Relaxed structures from a DFT study of Ir vacancy in Al3Ir (P63/mmc)

They can include metastable forms and reference structures, such as a clean host or a free molecule. Learned potentials proposed many of the starting structures, and made any amorphous part.

A periodic cell (Al144Ir47), relaxed in r2SCAN:
191
Lattice="12.8153 -7.3989 0 0 14.7978 0 0 0 15.4911" pbc="T T T"
Al 12.73 -2.36 0.527
Al 10.618 8.588 0.546
Al 8.664 -2.552 0.624
Al 4.275 -2.412 0.646
Al 2.244 1.094 0.629
Al 10.688 1.242 0.619
Al 4.245 4.913 0.583
Al 8.496 4.895 0.614
Al 12.806 5.06 0.636
Al 2.114 8.628 0.642
Al 6.356 8.612 0.612
Al 6.337 1.214 0.651
Al 1.973 3.606 1.418
Ir 8.587 -4.944 1.926
Al 10.954 -3.871 1.944
Al 6.44 -3.699 1.912
Ir 10.655 -1.252 1.905
Al 8.529 -0.019 1.904
Ir 4.289 2.475 1.868
Ir 8.554 2.468 1.948
Al 10.692 3.732 1.913
Ir 2.095 6.176 1.903
Ir 6.408 6.168 1.922
Ir 10.695 6.211 1.939
Al 8.516 7.384 1.874
Al 2.125 11.112 1.943
Ir 2.1 13.574 1.926
Ir 6.366 -1.218 1.97
Al 12.788 0.01 1.987
Al 0.004 0.338 1.979
Ir 12.809 2.466 1.955
Al 6.398 3.698 1.991
Al 4.244 7.376 1.983
Ir 4.277 9.861 1.954
Al 4.237 0.021 2.149
Al 8.58 -2.479 3.228
Al 12.794 -2.416 3.249
Al 10.672 1.265 3.244
Al 4.256 4.926 3.212
Al 12.805 4.999 3.225
Al 6.399 8.618 3.24
Al 6.453 1.244 3.28
Al 8.586 4.962 3.254
Al 2.123 8.612 3.275
Al 10.535 8.561 3.261
Al 4.314 12.278 3.263
Al 2.151 1.092 3.701
Ir 2.115 3.656 3.874
Al 12.69 -4.993 4.048
Al 6.383 -1.211 4.521
Al 10.671 -1.192 4.468
Al 4.33 2.47 4.499
Al 8.581 2.474 4.505
Al 2.143 6.145 4.537
Al 6.401 6.142 4.474
Al 10.746 6.187 4.524
Al 4.269 9.848 4.509
Al 0.009 9.914 4.495
Al 8.481 9.873 4.486
Al 2.152 13.401 4.487
Al 10.719 -3.722 5.601
Al 6.396 -3.674 5.837
Ir 8.582 -2.497 5.779
Ir 4.245 -2.437 5.823
Al 8.539 -0.024 5.845
Al 3.991 0.15 5.804
Al 0.295 0.17 5.769
Ir 6.408 1.2 5.844
Ir 10.681 1.241 5.801
Al 6.436 3.678 5.761
Al 10.707 3.724 5.836
Ir 4.307 4.901 5.847
Ir 8.551 4.924 5.794
Al 0.009 7.388 5.758
Al 4.27 7.362 5.766
Al 8.566 7.394 5.806
Ir 2.142 8.631 5.827
Ir 6.406 8.632 5.795
Ir 10.71 8.603 5.823
Ir 0.037 12.366 5.81
Ir 0.003 4.95 5.881
Al 2.142 11.065 5.875
Al 2.142 3.509 6.33
Al 8.593 -4.905 7.103
Al 12.646 -4.911 7.12
Al 10.702 -1.305 7.098
Al 6.278 -1.174 7.125
Al 12.811 2.403 7.135
Al 8.551 2.476 7.13
Al 6.42 6.142 7.107
Al 10.8 6.219 7.113
Al 4.285 9.808 7.137
Al 4.412 2.445 7.222
Al 2.137 6.13 7.167
Al 2.133 13.487 7.203
Al 2.086 1.263 7.844
Al 8.493 -2.437 8.335
Al 8.602 4.959 8.347
Al 12.808 -2.493 8.381
Al 6.465 1.224 8.419
Al 10.662 1.182 8.366
Al 4.304 4.919 8.373
Al 2.14 8.588 8.39
Al 6.445 8.617 8.359
Al 10.65 8.621 8.39
Al 0.013 12.26 8.385
Al 4.253 12.264 8.398
Al 2.147 3.611 9.372
Al 0.062 0.001 9.56
Al 4.198 0.015 9.56
Ir 12.755 -4.937 9.739
Al 10.652 -3.701 9.675
Ir 6.367 -1.231 9.684
Ir 10.643 -1.247 9.651
Al 12.803 -0.056 9.703
Al 8.52 -0.01 9.732
Ir 12.807 2.407 9.686
Ir 8.572 2.455 9.68
Al 6.452 3.706 9.695
Al 10.698 3.681 9.688
Ir 2.144 6.147 9.712
Ir 6.451 6.164 9.659
Ir 10.717 6.157 9.665
Al 4.292 7.359 9.694
Al 8.575 7.4 9.716
Ir 4.279 9.818 9.682
Ir 8.522 9.866 9.656
Al 2.132 11.021 9.732
Al 6.389 11.093 9.692
Ir 2.133 13.451 9.747
Ir 4.356 2.477 9.759
Al 2.105 1.271 10.843
Al 10.776 -6.16 10.996
Al 8.532 -2.486 10.99
Al 4.237 -2.436 11.025
Al 6.326 1.227 11.04
Al 10.676 1.209 11.005
Al 0.066 4.814 10.977
Al 4.201 4.856 10.986
Al 8.56 4.924 10.997
Al 2.133 8.559 11.029
Al 6.411 8.622 11
Al 0.015 12.354 11.013
Al 8.592 -4.949 12.216
Al 6.401 -1.255 12.25
Al 10.72 -1.309 12.2
Al 2.097 -1.149 12.243
Al 8.529 2.449 12.236
Al 12.804 2.474 12.243
Al 6.35 6.124 12.211
Al 10.696 6.187 12.227
Al 4.267 9.86 12.24
Al 4.142 2.461 12.263
Al 2.11 6.065 12.255
Al 0.052 2.455 12.397
Ir 12.788 -2.39 13.48
Al 8.551 -0.028 13.508
Al 12.803 0.04 13.545
Ir 2.167 1.176 13.501
Al 6.37 3.659 13.537
Ir 4.256 4.927 13.529
Al 4.231 7.394 13.547
Al 8.483 7.354 13.508
Ir 10.587 8.57 13.493
Al 2.125 11.123 13.524
Al 6.417 11.076 13.548
Ir 8.57 -2.503 13.556
Al 4.288 -0.027 13.566
Ir 6.418 1.192 13.589
Ir 10.66 1.25 13.56
Al 10.659 3.704 13.552
Ir 8.501 4.893 13.554
Ir 12.793 4.958 13.576
Ir 6.368 8.612 13.559
Ir 2.118 8.666 13.581
Ir 4.288 12.311 13.584
Al 12.789 -7.347 13.68
Al 10.734 -3.758 13.681
Al 2.058 3.662 13.866
Al 10.647 -1.19 14.82
Al 8.499 9.813 14.842
Al 2.145 13.53 14.85
Al 6.463 -1.265 14.905
Al 4.256 2.445 14.859
Al 8.512 2.423 14.874
Al 12.814 2.527 14.893
Al 6.372 6.144 14.851
Al 10.615 6.139 14.855
Al 2.112 6.183 14.868
Al 4.244 9.888 14.881
Al 0.055 2.434 15.395

A periodic cell (Al144Ir47), relaxed in r2SCAN:
191
Lattice="12.8153 -7.3989 0 0 14.7978 0 0 0 15.4911" pbc="T T T"
Al 10.631 1.022 0.53
Al 3.859 4.63 0.514
Al 6.631 8.699 0.529
Al 6.568 1.185 0.624
Al 0.689 4.716 0.599
Al 8.498 5.023 0.617
Al 10.595 8.397 0.645
Al 0.197 12.238 0.556
Al 4.185 12.197 0.61
Al 8.451 -2.263 0.654
Al 2.111 8.707 0.674
Al 0.093 14.695 1.515
Al 10.675 -3.698 1.622
Al 4.244 -0.059 1.614
Al 4.365 7.436 1.735
Al 0.108 2.393 1.838
Al 10.695 3.684 1.811
Al 6.436 -3.673 1.947
Ir 6.44 -1.202 1.947
Al 12.811 -0.026 1.852
Ir 12.803 2.446 1.919
Ir 8.563 2.478 1.928
Al 6.414 3.711 1.874
Ir 10.659 6.14 1.948
Ir 2.212 6.341 1.878
Ir 4.329 9.882 1.935
Ir 10.634 -1.203 1.987
Al 4.228 2.433 1.972
Ir 6.469 6.177 1.971
Ir 8.531 9.845 1.955
Ir 2.171 13.391 2.011
Al 8.543 0.039 2.14
Al 8.562 7.402 2.108
Al 2.15 10.983 2.141
Ir 2.141 3.597 2.494
Al 2.153 1.009 3.045
Al 4.356 5.107 3.146
Al 4.337 -2.364 3.247
Al 12.654 -2.414 3.156
Al 10.768 1.284 3.214
Al 8.561 4.845 3.248
Al 12.758 5.015 3.208
Al 6.339 8.64 3.221
Al 10.879 -6.069 3.332
Al 8.657 -2.577 3.264
Al 6.209 1.263 3.352
Al 2.187 8.409 3.358
Al 2.113 5.479 4.395
Al 6.542 -1.241 4.504
Al 10.666 -1.175 4.529
Al 8.559 2.359 4.484
Al 0.707 2.847 4.485
Al 3.544 2.905 4.508
Al 6.449 6.181 4.513
Al 10.604 6.195 4.495
Al 8.519 9.752 4.502
Al 0.083 9.931 4.474
Al 4.234 9.95 4.488
Al 2.129 13.512 4.528
Al 12.785 -7.316 5.626
Al 10.724 -3.773 5.629
Al 4.328 0.078 5.571
Al 6.348 3.618 5.616
Al 4.204 7.42 5.649
Al 0.079 7.413 5.687
Al 6.421 -3.698 5.822
Ir 8.595 -2.513 5.817
Ir 12.79 -2.45 5.811
Ir 4.306 -2.413 5.803
Ir 2.148 1.213 5.808
Ir 10.741 1.242 5.783
Al 10.678 3.709 5.767
Ir 8.495 4.883 5.793
Ir 4.284 4.971 5.805
Ir 12.793 4.995 5.785
Ir 6.365 8.633 5.792
Al 8.636 -0.044 5.934
Ir 6.543 1.155 5.872
Al 8.472 7.349 5.921
Ir 10.567 8.564 5.876
Ir 2.14 8.775 5.874
Al 2.141 11.191 5.915
Al 2.131 3.724 6.677
Al 12.658 -5.005 7.086
Al 8.586 -4.892 7.135
Al 10.76 -1.32 7.143
Al 6.36 -1.22 7.133
Al 2.175 -1.117 7.131
Al 4.421 2.355 7.07
Al 8.53 2.515 7.114
Al 12.788 2.451 7.112
Al 6.313 6.111 7.125
Al 10.732 6.176 7.127
Al 2.15 6.341 7.069
Al 4.29 9.822 7.123
Al 10.651 1.184 8.34
Al 2.109 1.35 8.316
Al 4.195 4.862 8.318
Al 6.461 8.624 8.347
Al 0.06 12.332 8.342
Al 8.554 -2.446 8.396
Al 6.486 1.218 8.408
Al 0.061 4.892 8.365
Al 8.529 4.976 8.357
Al 10.632 8.619 8.436
Al 2.116 8.702 8.411
Al 4.25 12.288 8.366
Al 2.141 3.708 9.484
Al 4.26 -0.009 9.575
Al 10.681 3.697 9.6
Al 4.288 7.392 9.592
Ir 12.807 -4.988 9.683
Al 6.396 -3.692 9.717
Ir 6.391 -1.233 9.684
Ir 10.662 -1.175 9.683
Al 12.81 -0.005 9.687
Ir 4.342 2.439 9.674
Ir 8.554 2.468 9.675
Ir 12.814 2.475 9.671
Al 6.427 3.708 9.678
Ir 10.682 6.145 9.68
Ir 2.147 6.235 9.676
Ir 6.432 6.167 9.676
Ir 8.488 9.837 9.687
Ir 4.269 9.863 9.675
Ir 2.137 13.531 9.68
Al 0.008 14.779 9.695
Al 10.676 -3.692 9.84
Al 8.529 -0.006 9.781
Al 8.557 7.392 9.771
Al 2.139 11.088 9.766
Al 2.209 1.223 10.908
Al 4.267 4.938 10.941
Al 10.72 -6.05 11.045
Al 8.641 -2.561 11.042
Al 12.751 -2.554 11.009
Al 4.258 -2.386 11.024
Al 6.327 1.213 11.024
Al 10.692 1.304 10.967
Al 8.589 4.909 11.024
Al 12.763 4.925 10.984
Al 2.16 8.564 11.035
Al 6.338 8.596 10.974
Al 6.551 -1.297 12.238
Al 8.475 2.423 12.244
Al 2.086 5.992 12.197
Al 0.041 9.884 12.237
Al 4.258 9.944 12.235
Al 10.654 -1.081 12.306
Al 0.199 2.336 12.342
Al 4.23 2.535 12.277
Al 6.421 6.117 12.255
Al 10.739 6.293 12.254
Al 8.43 9.716 12.312
Al 1.977 13.587 12.305
Al 10.688 -3.696 12.728
Al 4.341 -0.125 13.296
Ir 2.269 1.152 13.371
Al 10.637 3.752 13.419
Al 4.2 7.429 13.37
Ir 10.682 1.337 13.493
Ir 0.075 4.925 13.55
Ir 12.755 4.944 13.52
Ir 4.226 5.004 13.486
Ir 6.316 8.568 13.503
Ir 10.614 8.598 13.549
Ir 8.554 -2.439 13.572
Al 12.766 -0.002 13.604
Ir 6.441 1.184 13.566
Ir 8.463 4.899 13.574
Ir 2.083 8.706 13.578
Ir 4.353 12.243 13.566
Al 8.612 0.005 13.733
Al 6.305 3.653 13.699
Al 8.48 7.379 13.721
Al 6.481 11.023 13.665
Al 2.125 11.191 13.685
Al 2.167 3.577 13.864
Al 0.053 0.135 14.028
Al 12.73 2.447 14.849
Al 2.208 6.363 14.776
Al 9.161 -4.539 14.941
Al 12.006 -4.51 14.88
Al 6.297 -1.232 14.864
Al 4.156 1.889 14.948
Al 8.61 2.537 14.864
Al 10.726 6.047 14.868
Al 6.208 6.154 14.908
Al 4.298 9.769 14.861
Al 10.827 -1.972 14.989
Al 2.317 -0.806 15.051

A periodic cell (Al144Ir47), relaxed in r2SCAN:
191
Lattice="12.8153 -7.3989 0 0 14.7978 0 0 0 15.4911" pbc="T T T"
Al 10.718 -6.146 0.527
Al 2.006 1.407 0.502
Al 0.387 4.641 0.494
Al 8.534 -2.37 0.585
Al 6.477 1.134 0.63
Al 10.603 1.198 0.609
Al 3.907 4.794 0.552
Al 8.527 4.974 0.596
Al 6.444 8.594 0.601
Al 0.037 12.288 0.596
Al 4.242 12.317 0.626
Al 2.133 8.705 0.672
Al 10.658 -3.639 1.52
Al 12.794 -0.005 1.802
Al 6.392 3.721 1.823
Al 12.752 7.322 1.798
Al 4.276 7.427 1.846
Al 12.738 -4.988 1.926
Al 6.433 -3.712 1.89
Ir 6.443 -1.275 1.895
Al 4.244 2.431 1.881
Ir 8.521 2.46 1.905
Ir 12.792 2.471 1.928
Al 10.649 3.668 1.891
Ir 10.611 6.093 1.934
Ir 6.413 6.194 1.938
Ir 2.139 6.275 1.9
Ir 8.518 9.834 1.949
Ir 4.29 9.889 1.927
Ir 2.111 13.501 1.924
Ir 10.626 -1.157 1.981
Al 8.559 7.401 1.994
Al 4.279 -0.08 2.078
Al 8.506 0.017 2.094
Al 2.129 11.061 2.055
Ir 2.082 3.445 2.287
Al 12.658 -2.378 3.112
Al 8.639 -2.576 3.22
Al 2.067 0.988 3.228
Al 8.498 4.866 3.235
Al 12.721 4.957 3.227
Al 4.336 5.058 3.154
Al 6.347 8.65 3.245
Al 10.764 -6.092 3.323
Al 4.351 -2.472 3.261
Al 10.755 1.237 3.255
Al 6.211 1.331 3.37
Al 2.107 8.42 3.351
Al 2.086 5.499 4.385
Al 6.55 -1.23 4.46
Al 10.651 -1.209 4.525
Al 8.55 2.373 4.477
Al 0.649 2.885 4.47
Al 3.464 2.928 4.451
Al 6.409 6.186 4.501
Al 10.559 6.182 4.485
Al 8.503 9.779 4.501
Al 0.06 9.927 4.494
Al 4.189 9.907 4.493
Al 2.11 13.43 4.489
Al 4.292 0.139 5.25
Al 12.762 -7.31 5.54
Al 10.73 -3.794 5.618
Al 6.317 3.611 5.599
Al 0.057 7.42 5.683
Al 4.189 7.418 5.676
Al 6.399 -3.677 5.796
Ir 8.601 -2.53 5.778
Ir 4.269 -2.403 5.784
Ir 12.777 -2.432 5.794
Ir 10.722 1.245 5.802
Ir 2.1 1.26 5.833
Al 10.653 3.712 5.787
Ir 8.46 4.88 5.782
Ir 4.252 4.968 5.771
Ir 12.776 4.989 5.769
Ir 6.34 8.644 5.795
Al 8.62 -0.057 5.919
Ir 6.536 1.157 5.859
Al 8.443 7.349 5.905
Ir 10.536 8.55 5.873
Ir 2.124 8.77 5.875
Al 2.12 11.184 5.942
Al 2.114 3.726 6.663
Al 4.395 2.284 7.009
Al 12.663 -5.05 7.09
Al 8.561 -4.896 7.119
Al 10.753 -1.31 7.134
Al 6.271 -1.175 7.088
Al 2.181 -1.075 7.091
Al 12.776 2.44 7.128
Al 8.504 2.501 7.105
Al 6.305 6.091 7.119
Al 10.733 6.183 7.109
Al 2.128 6.343 7.067
Al 4.288 9.839 7.123
Al 8.505 -2.42 8.33
Al 2.13 1.333 8.342
Al 4.169 4.85 8.285
Al 0.079 4.885 8.32
Al 8.547 4.971 8.339
Al 0.05 12.332 8.328
Al 4.223 12.32 8.347
Al 6.46 1.212 8.391
Al 10.637 1.208 8.356
Al 6.438 8.607 8.351
Al 10.603 8.6 8.405
Al 2.128 8.695 8.409
Al 2.128 3.709 9.444
Al 10.67 -3.692 9.646
Al 4.246 0.002 9.639
Ir 4.328 2.446 9.647
Al 6.418 3.716 9.625
Al 4.294 7.404 9.637
Al -0.001 14.791 9.64
Ir 12.76 -4.961 9.727
Al 6.398 -3.692 9.656
Ir 6.396 -1.232 9.673
Ir 10.652 -1.233 9.688
Al 8.533 -0.001 9.742
Al 12.8 -0.017 9.652
Ir 8.546 2.464 9.671
Ir 12.81 2.466 9.689
Al 10.681 3.687 9.654
Ir 2.145 6.238 9.682
Ir 6.434 6.177 9.676
Ir 10.679 6.151 9.668
Ir 4.273 9.879 9.679
Ir 8.528 9.871 9.68
Al 2.13 11.094 9.746
Ir 2.125 13.545 9.666
Al 8.553 7.403 9.752
Al 4.258 4.934 10.92
Al 10.755 -6.128 11.012
Al 8.568 -2.509 10.985
Al 4.274 -2.428 11.005
Al 10.715 1.186 11.012
Al 2.053 1.297 10.964
Al 6.365 1.255 11.005
Al 0.028 4.853 10.961
Al 8.555 4.908 10.996
Al 12.782 4.961 10.983
Al 2.131 8.579 11.025
Al 6.416 8.667 11.007
Al 2.062 -1.166 12.23
Al 6.491 -1.243 12.223
Al 8.568 2.419 12.224
Al 4.165 2.506 12.171
Al 2.13 6.043 12.208
Al 6.387 6.159 12.227
Al 10.7 6.229 12.242
Al 0.016 9.926 12.236
Al 4.25 9.888 12.234
Al 8.661 -4.92 12.262
Al 10.705 -1.393 12.273
Al 12.791 -4.908 12.482
Al 12.804 0.062 13.443
Ir 8.598 -2.513 13.548
Al 4.339 -0.049 13.465
Ir 2.256 1.185 13.49
Ir 6.48 1.175 13.55
Al 6.389 3.658 13.486
Al 10.678 3.753 13.53
Ir 4.238 4.901 13.508
Ir 8.492 4.895 13.542
Ir 0.055 5.035 13.503
Al 4.224 7.388 13.495
Ir 10.57 8.545 13.507
Ir 6.344 8.6 13.548
Al 6.45 11.059 13.516
Ir 4.327 -2.492 13.556
Al 8.632 -0.044 13.614
Ir 10.696 1.307 13.55
Al 8.462 7.358 13.581
Ir 2.124 8.708 13.573
Al 2.137 11.163 13.588
Ir 0.001 12.41 13.552
Al 0.004 0.155 13.83
Al 2.077 3.64 13.797
Al 10.877 -3.821 14.066
Al 6.399 -1.285 14.839
Al 4.388 2.36 14.759
Al 8.535 2.489 14.844
Al 2.07 6.338 14.808
Al 8.55 -4.926 14.882
Al 10.844 -1.285 14.929
Al 2.177 -1.169 14.865
Al 12.786 2.445 14.865
Al 6.274 6.091 14.879
Al 10.672 6.174 14.867
Al 4.289 9.852 14.861

A periodic cell (Al144Ir47), relaxed in r2SCAN:
191
Lattice="12.8153 -7.3989 0 0 14.7978 0 0 0 15.4911" pbc="T T T"
Al 10.461 1.3 0.53
Al 0.418 4.631 0.515
Al 6.461 8.422 0.531
Al 8.593 -2.375 0.618
Al 6.498 0.999 0.646
Al 3.59 4.717 0.601
Al 10.524 8.585 0.624
Al 0.092 12.198 0.611
Al 4.081 12.238 0.557
Al 8.64 5.136 0.655
Al 2.166 8.707 0.675
Al 4.183 -0.102 1.515
Al 6.417 3.702 1.623
Al 0.033 14.739 1.615
Al 12.727 0.037 1.736
Al 4.168 2.394 1.839
Al 6.397 11.084 1.813
Ir 8.527 -4.921 1.928
Al 10.678 -3.689 1.875
Ir 6.433 -1.257 1.949
Ir 12.762 2.483 1.936
Al 10.656 3.727 1.948
Ir 10.652 6.198 1.948
Ir 2.066 6.342 1.879
Al 4.281 7.374 1.853
Ir 4.289 9.846 1.92
Ir 10.623 -1.222 1.972
Al 0.049 2.433 1.972
Ir 8.561 2.447 1.956
Ir 6.458 6.196 1.988
Ir 2.106 13.391 2.011
Al 8.53 0.003 2.11
Al 8.549 7.439 2.141
Al 2.126 10.983 2.142
Ir 2.134 3.598 2.495
Al 2.123 1.01 3.046
Al 12.736 -2.292 3.147
Al 8.531 -2.553 3.249
Al 4.334 -2.383 3.209
Al 10.753 1.242 3.223
Al 4.438 4.986 3.157
Al 12.755 5.035 3.248
Al 6.324 8.683 3.215
Al 6.212 1.331 3.333
Al 8.434 4.822 3.266
Al 10.883 -6.135 3.353
Al 2.089 8.41 3.359
Al 2.163 5.48 4.396
Al 6.488 -1.203 4.497
Al 10.643 -1.217 4.514
Al 8.573 2.354 4.503
Al 3.569 2.847 4.485
Al 0.733 2.905 4.509
Al 6.426 6.225 4.53
Al 10.55 6.159 4.504
Al 8.533 9.759 4.485
Al 4.194 9.932 4.475
Al 0.042 9.95 4.489
Al 2.148 13.513 4.529
Al 12.765 -7.32 5.572
Al 10.744 -3.781 5.617
Al 4.307 0.084 5.627
Al 6.368 3.626 5.63
Al 0.073 7.42 5.65
Al 4.197 7.414 5.689
Al 6.414 -3.689 5.768
Ir 8.597 -2.516 5.794
Ir 4.299 -2.404 5.786
Ir 12.808 -2.428 5.806
Ir 2.129 1.214 5.809
Ir 10.727 1.234 5.793
Al 10.671 3.701 5.823
Ir 4.301 4.95 5.812
Ir 8.497 4.886 5.818
Ir 12.786 4.987 5.804
Ir 6.351 8.641 5.784
Al 8.62 -0.049 5.922
Ir 6.525 1.166 5.877
Al 8.456 7.355 5.935
Ir 10.549 8.554 5.873
Ir 2.137 8.775 5.875
Al 2.135 11.192 5.916
Al 2.146 3.724 6.678
Al 12.671 -5.044 7.071
Al 8.562 -4.884 7.115
Al 10.779 -1.288 7.126
Al 6.359 -1.223 7.128
Al 2.102 -1.116 7.132
Al 4.433 2.394 7.087
Al 12.802 2.423 7.123
Al 8.507 2.507 7.136
Al 6.332 6.079 7.144
Al 10.731 6.179 7.133
Al 2.127 6.342 7.07
Al 4.304 9.851 7.113
Al 10.631 1.226 8.348
Al 2.168 1.351 8.317
Al 0.082 4.862 8.319
Al 6.441 8.584 8.341
Al 4.216 12.332 8.344
Al 8.563 -2.422 8.359
Al 6.46 1.221 8.437
Al 4.216 4.892 8.366
Al 8.538 4.953 8.397
Al 10.606 8.617 8.409
Al 2.16 8.702 8.412
Al 0.026 12.289 8.367
Al 2.135 3.708 9.485
Al 6.411 -3.701 9.601
Al 0.016 -0.008 9.576
Al 12.804 -0.006 9.594
Ir 12.75 -4.96 9.675
Ir 8.538 -4.931 9.676
Al 10.665 -3.69 9.679
Ir 6.409 -1.253 9.682
Ir 10.66 -1.232 9.677
Al 4.269 -0.018 9.696
Ir 4.285 2.412 9.684
Ir 8.604 2.438 9.688
Al 10.695 3.708 9.718
Ir 2.13 6.235 9.677
Ir 6.43 6.225 9.684
Ir 10.701 6.167 9.685
Al 4.282 7.394 9.688
Ir 0.007 9.864 9.676
Ir 4.278 9.874 9.672
Ir 2.139 13.532 9.681
Al 8.535 -0.007 9.772
Al 6.416 3.707 9.842
Al 8.563 7.394 9.782
Al 2.138 11.089 9.767
Al 2.068 1.224 10.909
Al 0.01 4.939 10.942
Al 10.764 -6.185 11.024
Al 4.329 -2.474 10.985
Al 8.503 -2.489 11.025
Al 10.754 1.198 10.975
Al 6.372 1.349 11.046
Al 4.34 4.846 11.01
Al 8.452 4.839 11.043
Al 2.117 8.564 11.036
Al 6.399 8.703 10.968
Al 0.018 12.412 11.025
Al 8.617 -4.976 12.245
Al 2.191 5.992 12.197
Al 10.541 6.103 12.239
Al 0.018 9.944 12.236
Al 4.236 9.884 12.238
Al 10.671 -1.281 12.256
Al 2.299 -1.211 12.305
Al 6.353 -1.105 12.255
Al 4.078 2.337 12.343
Al 8.662 2.317 12.313
Al 0.046 2.535 12.277
Al 6.438 6.318 12.307
Al 6.404 3.704 12.729
Al 12.751 7.275 13.3
Al 6.454 -3.646 13.421
Ir 2.008 1.153 13.372
Al 0.077 7.429 13.371
Ir 4.336 -2.454 13.522
Ir 10.776 1.169 13.504
Ir 0.051 5.003 13.488
Ir 6.41 8.737 13.493
Ir 8.628 -2.499 13.575
Ir 6.478 1.2 13.55
Ir 12.738 4.844 13.566
Ir 4.202 4.926 13.551
Ir 8.538 4.961 13.573
Al 4.326 7.397 13.605
Ir 10.651 8.584 13.567
Ir 2.194 8.706 13.579
Al 10.786 -3.745 13.7
Al 8.613 -0.02 13.723
Al 10.611 3.624 13.666
Al 8.48 7.405 13.734
Al 2.151 11.191 13.686
Al 2.11 3.578 13.865
Al 4.224 0.136 14.028
Al 2.069 6.364 14.777
Al 8.482 -4.862 14.865
Al 6.365 -1.35 14.869
Al 10.884 -1.244 14.909
Al 0.12 1.893 14.947
Al 12.793 2.37 14.862
Al 5.087 2.89 14.881
Al 7.93 2.861 14.942
Al 10.794 6.167 14.864
Al 4.361 9.847 14.85
Al 6.265 5.428 14.99
Al 1.964 -0.809 15.051
